First-principles data

LaPdCuGa2 (P4/nmm), (112) surface | r2SCAN | surface energy 1.13 J m-2
Na2BaSiS4 (100) (I-42m) | r2SCAN | surface energy 0.43 J m-2
B-ditantalum pentoxide (111) (C2/c) | r2SCAN | surface energy 1.01 J m-2
Mg3Rh3Ge (R-3m), (10-10) surface | r2SCAN | surface energy 1.64 J m-2
Sc4Pt7Si2 (111) (Pbam) | r2SCAN | surface energy 1.84 J m-2
chalcopyrite BeSiAs2 (100) | r2SCAN | surface energy 1.11 J m-2
Ir3Ge (I4/mcm), (112) surface | r2SCAN | surface energy 2.44 J m-2
Ta3Ga2 (221) (P4/mbm) | r2SCAN | surface energy 2.56 J m-2
Na4FeAl3O8 (011) (P1) | r2SCAN (remark: may be polar) | surface energy 1.33 J m-2
triiron carbide (10-11) (P6322) | r2SCAN | surface energy 2.09 J m-2
LiAgGaF5 (10-2) (C2/c) | r2SCAN | surface energy 0.43 J m-2
Zn2Sn2As3P (001) (C2) | r²SCAN+rVV10 | surface energy 0.81 J m-2
Ir3Si2 (10-13) (P-3m1) | r2SCAN | surface energy 2.38 J m-2
Ga2O3 (Cc), (110) surface | r2SCAN (remark: may be polar) | surface energy 1.07 J m-2
HfTiZnN (010) (Cmcm) | r2SCAN | surface energy 1.65 J m-2
Cu2MnI4 (101) (I-42m) | r2SCAN | surface energy 0.11 J m-2
Cs2MoI6 (110) (Fm-3m) | r²SCAN+rVV10 | surface energy 0.19 J m-2
Li6Sn2O7 (001) (P-1) | r2SCAN | surface energy 0.63 J m-2
Mg2Si5N8 (001) (Cc) | r2SCAN (remark: may be polar) | surface energy 2.51 J m-2
CoAl2F9 (11-21) (P-3m1) | r2SCAN (remark: may be polar) | surface energy 0.81 J m-2
ScPO4·2H2O (P21/c), (11-1) surface | r²SCAN+rVV10 | surface energy 0.62 J m-2
chalcopyrite copper aluminum selenide (211) | r2SCAN | surface energy 0.57 J m-2
Cs2LiScCl6 (01-12) (R-3m) | r2SCAN | surface energy 0.16 J m-2
Ho3AlC3 (001) (Pnma) | r2SCAN | surface energy 1.24 J m-2